DFT results

[Cr(C2H5O7P2)(OH)(H2O)3]⁻ in aqueous solution, octahedral, quartet, ligand bound by 2 phosphoryl O, protonated at alcohol O and phosphoryl O; ligand, in any protonation state: 1-hydroxyethane-1,1-diphosphonate / ωB97M-V/SMD//B3LYP-D4 with no outer waters / intrinsic atomic orbital charge on Cr: 1.51 e / intrinsic atomic orbital charge on the 1-hydroxyethane-1,1-diphosphonate ligand: -2.38 e / intrinsic atomic orbital charge on the hydroxide ligand: -0.51 e / mean intrinsic atomic orbital charge per water ligand: 0.13 e / intrinsic atomic orbital charge on the most positive H: 0.441 e / spin population on Cr: 2.91